Q: What does PBEsol on HSE06 geometries give for a Ge-on-N substitution (GeN) in AlN (charge 0, spin 1/2, about C1 symmetry, nucleus: Al with 3 N at 1.85 to 1.88 Å and 1 Ge at 2.28 Å, 2.28 Å from the atom with the most spin) (remark: the isotropic part lacks core polarization)?
A: The ²⁷Al isotropic hyperfine coupling constant is 91.2 MHz and the ²⁷Al anisotropic hyperfine constant b (A∥ = a + 2b) is 15.9 MHz.

Q: What does DD-r²SCAN give for the O-H pair (O_i–H_i) in Si (net spin moment: 0 μB for charge +1, 1 μB for charge 0) (remark: one charge is never the lowest (negative U))?
A: The (+/0) defect level above the top of the valence band is 0.89 eV and the (+/0) defect level below the bottom of the conduction band is 0.26 eV.

Task: estimate the r²SCAN with semicore states result for an O atom (bonded to 1 In and 2 Ga at 1.83 to 2.27 Å) in amorphous In-Ga oxide (In:Ga = 1:1) (defect-free, quenched sample 3) (remark: such values missed their lab check; a learned potential made the glass).
Answer: oxygen-17 quadrupolar coupling C_Q 5.47 MHz

Q: What does HSE06 on r²SCAN geometries give for an O atom (bonded to 2 Ga and 1 Zn; 3.82 Å from the defect) at an O vacancy holding one H (charge +1; as H on metal; the missing O was bonded to 3 Ga; nearest metals Ga at 1.9 Å, Ga at 2.3 Å, Ga at 2.3 Å, Zn at 2.5 Å and Ga at 3.4 Å) in amorphous In-Ga-Zn-O (In:Ga:Zn = 1:2:1) (remark: such values missed their lab check; a learned potential made the glass)?
A: The oxygen-17 quadrupolar coupling C_Q is 5.07 MHz.

Q: What does r²SCAN give for Ni12P5 (space group I4/m, no. 87)?
A: The a is 8.540 angstrom and the c-axis length is 5.023 angstrom.
Measurements on it find a = 8.646 Å (LT, Ni12P5 type, powder, X-ray diffraction).

Q: What does rev-vdW-DF2 give for a 5-atom Sn cluster on α-cristobalite SiO2(101) with 4.9 single silanols per nm² (lowest form found, unreacted with the surface) (remark: the same calculation in r2SCAN+rVV10 missed its lab check; the program warned about an electronic state)?
A: The cluster binding energy per atom with respect to atoms in vacuum (> 0 if bound) is 2.59 eV.

Q: What does scalar-relativistic MP2 give for a two-atom system of uncharged Si and Br in free space (pair energy minus the sum of the isolated-atom energies, lowest state found) (remark: not checked against measurements)?
A: The pair interaction energy at an interatomic distance of 1.1 Å is 62.85 eV, the pair interaction energy at an interatomic distance of 1.2 Å is 41.42 eV, the pair interaction energy at an interatomic distance of 1.3 Å is 26.24 eV, the pair interaction energy at an interatomic distance of 1.4 Å is 15.70 eV, the pair interaction energy at an interatomic distance of 1.5 Å is 8.539 eV and the pair interaction energy at an interatomic distance of 1.6 Å is 3.760 eV.

Q: What does r²SCAN+rVV10//rev-vdW-DF2 give for the carbon-depositing step CC(O)O* → CO2* + C* on the (10-15) face of ruthenium (remark: the same calculation in rev-vdW-DF2 missed its lab check)?
A: The energy barrier for the surface reaction from the adsorbed initial state is 1.11 eV.

Q: What does HSE06 on r²SCAN geometries give for an added Sn atom in a-Si3N4 (in charge state +4, EF = (E_VBM + E_CBM)/2, averaged over the most favourable site per cell) (remark: not checked against measurements; a learned potential made the glass; charge or spin leaves the guest in some cells; an electronic state is unsure; the guest binds to a flaw of the glass in some cells; this method may prefer other sites)?
A: The solution energy with a gas-phase Sn atom as reference is 3.25 eV.

Q: What does PBE0-D3(BJ)/SMD//B3LYP-D4 give for the aqueous reaction Si(OH)3-NH2 + HF2⁻ (Si–N scission, SiN_x cluster model) (explicit solvation by 3 further H2O, 1 mol dm⁻³ etchant, by an associative mechanism) (remark: this method missed its lab check; ωB97M-V's Si-N barriers are far below those from measured etch rates)?
A: The ΔG‡ at 25 °C (maximum rise in G from the reactants or any prior minimum) is 31.4 kJ/mol and the log10 of the Eyring rate constant per bond (s⁻¹) at 25 °C and 1 M etchant is 7.3.

Q: What does PBEsol give for Ti-alloyed polar Pca2₁ ZrO2 with Ti on 6.25% of cation sites (-1% biaxially strained (111) film, disorder represented by a single Zr30Ti2O64 SQS, concerted polarization flip along the tetragonal pathway) (remark: not checked against measurements)?
A: The ferroelectric switching barrier is 35.2 meV per formula unit, the energy of the switched state relative to the initial state, with the dopant sites unchanged is 0.4 meV per formula unit and the Ps along c (ΔP/2) is 56.6 μC cm⁻².

Q: What does LAK on r²SCAN geometries give for a Ga atom (neighbours O at 1.86, 1.91, 1.92, 1.92 and 2.09 Å; nearest metal Ga at 2.85 Å; 3.89 Å from the defect) at an O vacancy (charge +1; the missing O was bonded to 3 Ga; nearest metals Ga at 1.6 Å, Ga at 2.8 Å, Ga at 2.9 Å, Ga at 3.2 Å and Ga at 3.3 Å) in amorphous Ga2O3 (remark: not checked against measurements; a learned potential made the glass; the isotropic part lacks core polarization; this form is never the stable one in HSE06)?
A: The isotropic average Tr(A)/3 of the ⁶⁹Ga hyperfine tensor is 26.8 MHz, the ⁶⁹Ga principal hyperfine coupling (smallest in magnitude) is 26.0 MHz, the intermediate-magnitude principal value of the ⁶⁹Ga hyperfine tensor is 26.5 MHz and the largest-magnitude ⁶⁹Ga A-tensor principal component is 27.9 MHz.

Task: estimate the HSE06 result for interstitial N next to interstitial O in 4H-SiC (space group P63mc) (4H polytype, charge +2, spin 1/2, about Cs symmetry, nucleus: C with 1 N at 1.39 Å and 3 Si at 1.85 to 1.97 Å, 1.39 Å from the atom with the most spin).
Answer: principal ¹³C hyperfine coupling constant of smallest magnitude 12.3 MHz, ¹³C hyperfine tensor eigenvalue with the second-largest absolute value -21.6 MHz, ¹³C hyperfine tensor eigenvalue with the largest absolute value -24.0 MHz and core contribution to A_iso(¹³C) -11.5 MHz

Q: What does ωB97X-D3(BJ) give for gaseous PtF⁺ (triplet, cation of: platinum monofluoride) (remark: a ground state's spin is unsure)?
A: The Pt–F interatomic distance is 1.827 angstrom.

Task: estimate the rev-vdW-DF2 result for the reaction CH3N(CH2)CH2O* + O* → CH3N(CH2)CHO* + OH* on the Cu(111) surface.
Answer: length of the breaking C-H bond in the transition state 1.27 angstrom, transition-state H–O distance for the bond being formed 1.35 angstrom, ν‡ (magnitude of the imaginary frequency, fixed slab) 1022 cm⁻¹, net atomic Bader charges summed over the adsorbate in the transition state -1.03 e and ΔE_ZPE‡ for the forward reaction -0.14 eV

Task: estimate the rev-vdW-DF2 result for the reaction SiBrCl2* → SiCl2* + Br* on Si-terminated tetragonal WSi2(112) (remark: not checked against measurements).
Answer: reaction energy at infinite separation of the adsorbed species -0.44 eV

Task: estimate the ωB97M(2)//PBE0-D3(BJ) result for the gas-phase reaction GaH2(NEtMe) → GaH(NEtMe) + H (remark: not checked against measurements).
Answer: bond dissociation enthalpy (BDE) at 298 K 344.4 kJ/mol

Q: What does HISS give for interstitial H near the interface of amorphous HfO2 on amorphous InGaZnO4 (5.8 Å into the amorphous InGaZnO4 from interface 2, bonded to 1 O at charge +1, bonded to 1 O at charge -1) (remark: one site in one model; one charge is only metastable; the glass itself may hold the carrier; the H stays a proton, with its electrons on the stack's own atoms; the same calculation in HSE06 missed its lab check)?
A: The trap energy ET − EV for the +1/-1 transition, with respect to the a-InGaZnO4 valence band is 3.98 eV.

Task: estimate the ωB97X-D3(BJ) result for the gas-phase ligand exchange NbCl5 + SiH(CH3)3 → NbHCl4 + SiCl(CH3)3.
Answer: molar reaction entropy ΔrS at T = 298 K and p = 1 bar 13.0 J/(mol K) and ZPE contribution to the enthalpy of reaction 0.1 kJ/mol

Q: What does HSE06 on r²SCAN geometries give for an O atom (bonded to 2 In and 2 Ga; 3.80 Å from the defect) at an O vacancy (charge +2; the missing O was bonded to 4 In; nearest metals In at 2.3 Å, In at 2.3 Å, In at 2.6 Å, In at 2.6 Å and In at 3.3 Å) in amorphous In-Ga-Zn-O (In:Ga:Zn = 4:2:3) (remark: such values missed their lab check; a learned potential made the glass)?
A: The oxygen-17 quadrupolar coupling C_Q is -2.29 MHz.

Task: estimate the a mean-field microkinetic model on optB88-vdW//rev-vdW-DF2 (worse than guessing on published processes) result for thermal ALD of Rh on Rh(111) from Rh(C2H4)2Cp, then chd (doses: 10 Pa for 2 s then 100 Pa for 10 s, with 5 s purges, chd: 1,3-cyclohexadiene) (remark: this model missed its lab check; the model has no sink for the precursor's carbon, so any that stays limits growth; self-limited growth, with solid C favoured; not yet steady).
Answer: net areal density of Rh atoms added per cycle at 100 °C 0.33 atoms/nm²

Task: estimate the LAK on r²SCAN geometries result for an In atom (with a share of the trapped electrons; neighbours O at 2.09, 2.15 and 2.18 Å; nearest metal Zn at 2.79 Å; 1.62 Å from the defect) at an O vacancy (charge 0; the missing O was bonded to 1 In, 1 Ga and 1 Zn; nearest metals In at 1.6 Å, Ga at 1.7 Å, Zn at 1.8 Å, In at 3.7 Å and Zn at 4.0 Å) in low-density amorphous InGaZnO4 (4.75 g/cm³) (remark: such values missed their lab check, which had only other elements; a learned potential made the glass; the sign means little, as η is near 1).
Answer: ¹¹⁵In quadrupolar coupling constant C_Q -355 MHz and EFG asymmetry parameter η 0.96

Q: What does PBE0-D3(BJ)//ωB97X-D3(BJ) give for the gas-phase silylation Ir(C2H4)2Cp + SiH4 → Ir(C2H4)2(SiH3) + CpH (remark: not checked against measurements)?
A: The ΔH_rxn at 298 K is 113.8 kJ/mol.

Q: What does transition-state theory on RPBE with r²SCAN+rVV10's prefactor give for one adsorbed Ir atom at an A-type step (square microfacet) of Ir(111) with an alternating Ir–Ti step edge (remark: the same calculation in r2SCAN+rVV10 missed its lab check on barriers; the added element's arrangement is assumed; the prefactor is assumed, and may be tenfold off)?
A: The interlayer mass-transport rate per path, exchange mechanism, downward, at 25 °C is 4.1e+09 s⁻¹, the interlayer mass-transport rate per path, exchange mechanism, downward, at 100 °C is 1.5e+10 s⁻¹ and the interlayer mass-transport rate per path, exchange mechanism, downward, at 250 °C is 6.4e+10 s⁻¹.